Calculated properties

triclinic AgS₆V₃ [No. 2] by r2SCAN → ΔH_f -0.94 eV/atom
tetragonal Br₄CsTl [No. 88] by r2SCAN+rVV10 → atomic volume 40.6 Å³ per atom
CoBeSi [Pnma] by a learned potential, on a structure that the potential relaxed and DFT didn't → MLIP-relaxed volume (no DFT relaxation) 9.81 Å³ per atom, MLFF formation energy E_form of the MLFF-optimised structure without DFT re-optimisation -0.353 eV/atom, ΔE_MLIP vs. competing phases (MLIP-relaxed, not DFT-relaxed) 30 meV atom⁻¹
Sr2NiTaO6 [I4/m] by r2SCAN+U (remark: the magnetic order is undecided) → largest site-resolved magnetic moment 1.09 μB, magnetisation μ_0M 0.00 T, magnitude of the spin polarisation of the Fermi-level density of states 0.0 %, FM stabilisation energy against the most favourable competing order 0.0 meV per magnetic atom